Computed values

compound; system; functional; remark; result
the aqueous cleavage of the Ge-Ge bond of GeH3-GeH3 (a cluster model of germanium) by HF2⁻ with NH4⁺; 3 further explicit waters, etchant at 1 mol/L, its parts already together, direct path with no adduct; ωB97M-V/SMD//B3LYP-D4; "this method missed its lab check; ωB97M-V's barriers for Ge and SiGe are far above those from measured etch rates"; "gas-phase electronic part of the Gibbs energy barrier at 25 °C 181.3 kJ/mol; continuum solvation part of the Gibbs energy barrier at 25 °C -70.9 kJ/mol; zero-point part of the Gibbs energy barrier at 25 °C -7.8 kJ/mol; thermal enthalpy part of the Gibbs energy barrier at 25 °C 4.7 kJ/mol; entropic (-TΔS) part of the Gibbs energy barrier at 25 °C 38.7 kJ/mol"
the aqueous cleavage of the Si-N bond of Si(NHSiH3)2(NH2)-NHSiH3 (a cluster model of silicon nitride) by HF2⁻; 3 further explicit waters, etchant at 1 mol/L, associative path; ωB97M-V/SMD//B3LYP-D4; "this method missed its lab check; probably overstates the barrier, as another protonated group would leave first; ωB97M-V's Si-N barriers are far below those from measured etch rates"; "gas-phase electronic part of the Gibbs energy barrier at 25 °C 89.8 kJ/mol; continuum solvation part of the Gibbs energy barrier at 25 °C -12.6 kJ/mol; zero-point part of the Gibbs energy barrier at 25 °C -2.8 kJ/mol; thermal enthalpy part of the Gibbs energy barrier at 25 °C -4.1 kJ/mol"
aqueous-phase scission of the germanium–silicon bond in GeH(SiH3)2-SiH3 (a molecular model for SiGe) by the NH2O⁻ ion; direct mechanism with no adduct intermediate, 3 additional explicit waters, etchant concentration 1 mol/L; ωB97M-V/SMD//B3LYP-D4; "this method missed its lab check; ωB97M-V's barriers for Ge and SiGe are far above those from measured etch rates"; "gas-phase electronic part of the Gibbs energy barrier at 25 °C 35.9 kJ/mol; continuum solvation part of the Gibbs energy barrier at 25 °C 52.2 kJ/mol; zero-point part of the Gibbs energy barrier at 25 °C -7.7 kJ/mol; thermal enthalpy part of the Gibbs energy barrier at 25 °C 1.8 kJ/mol; entropic (-TΔS) part of the Gibbs energy barrier at 25 °C 50.3 kJ/mol"
cleavage of the Ga–P bond by H3PO4 in water for the Ga(OH)2(H2O)-PH2 cluster model of GaP; 1 M etchant, no further explicit water, pathway beginning with the metal binding the incoming group; ωB97M-V/SMD//B3LYP-D4; "this method missed its lab check; the metal has fewer neighbors than in many solids, so may react far more easily than its film; the metal may hold too few waters; ωB97M-V's barriers on metals are below measured ones"; "gas-phase electronic part of the Gibbs energy barrier at 25 °C -5.1 kJ/mol; continuum solvation part of the Gibbs energy barrier at 25 °C 84.9 kJ/mol; zero-point part of the Gibbs energy barrier at 25 °C -16.9 kJ/mol; thermal enthalpy part of the Gibbs energy barrier at 25 °C -1.4 kJ/mol; entropic (-TΔS) part of the Gibbs energy barrier at 25 °C 2.5 kJ/mol"